Al1 Lu1 Nb2 O8 (P1), Ta(Nb) center (6-fold site), substitution level 1/6 | GGA-PBEsol (remark: doubtful: it relaxed to a cell whose proportions differ from the given one's by over 8%) | substitution energy -0.58 eV
Al2 Ga2 In1 Sb5 (Cm) | r²SCAN | mean electron effective mass 0.06 m_e
As2 Ca1 (010) (Pnma), d_slab = 5.7 Å | GGA-PBEsol | surface energy 0.85 J/m2
Ba1 O5 Rh1 Sr2 (010) (Immm), d_slab = 11.9 Å | optPBE-vdW (remark: doubtful) | work function 4.23 eV
O4 Pb3 (P4₂/mbc), As(O) center (site 1 of 2), substitution level 1/16 | r²SCAN | calculated widest gap near the Fermi level 0.538 eV | calculated gap between filled and empty levels 0.538 eV; vs expt.: undoped O4 Pb3 (red lead, P42/mbc): band gap 2.14 eV
Pu3Ga (Pm-3m), (111) surface, 7.7 Å film | EV93 (remark: not the ground state) | work function 2.72 eV
MnAl12 (Im-3), Cr substituting for Al, 1 in 24 | HSEsol | spin polarisation near the Fermi level -17.45 % | largest spin moment on one atom 3.686 μB
Co2Pt4Ni3 (C2/m), (001) surface, 12.8 Å film | r²SCAN | mean distance to the nearest neighbour 2.512 Å | distance between the film's outermost nuclei 10.54 Å | shortest distance between two atoms 2.408 Å